crystal; system; functional; remark; result
clean (001) surface of C54-type TiSi2; "reaction [C4H9S]* + MoO2Cl2 → Cl* + [C4H9S]MoO2Cl at a full inhibitor layer of butanethiol (bound by BuSH → C4H9S* + H*; 5.1 per nm²), 10 Pa gas pressure, 1.57 nm² cell"; transition-state theory on r2SCAN+rVV10; "not checked against measurements; from a constrained structure, not a true saddle; the slab has a lower form; the true top may be higher; with estimated vibrations"; "Arrhenius activation energy for reaction from the adsorbed state (400 °C) 0.96 eV; log10 of the prefactor of the reaction from the adsorbed state in s⁻¹ at 400 °C 10.4; log k (base 10, k in s⁻¹) for the surface reaction from the adsorbed state at 400 °C 3.2; log10 of the reactive uptake coefficient at 400 °C -9.2"
organosilicate glass (SiCOH) with CH2 as a quarter of its bridges (modelled as Si32C16O48H32); reaction Si-C + NH3 → Si-NH2 + H-C of one molecule with one Si-C bond, at one 1.85 Å bond picked as typical, with the attacked Si bonded to 2 O and 2 C, and the leaving C to 2 H and 2 Si at angles of 110°, 110° and 111° to the bond, with the molecule beside it, before it reacts; r2SCAN+rVV10; the glass is a bond-switching model; "QTAIM charge of the attacked Si center 3.03 e; net Bader charge on the departing C -1.45 e; net Bader charge on the reacting molecule's N -1.19 e; q_Bader(transferred H) 0.39 e"
amorphous indium-gallium oxide (1:1 In:Ga); O atom (bonded to 3 Ga at 1.89 to 1.94 Å), non-defective cell, melt-quench realization 1; r2SCAN with semicore states; "such values missed their lab check; a learned potential made the glass"; electric quadrupole coupling constant C_Q of the O-17 nucleus 6.71 MHz
gas-phase dissociation InCpCl2 → InCl2 + Cp; -; B2GP-PLYP-D3(BJ)//ωB97X-D3(BJ); not checked against measurements; bond dissociation energy at 0 K 2.31 eV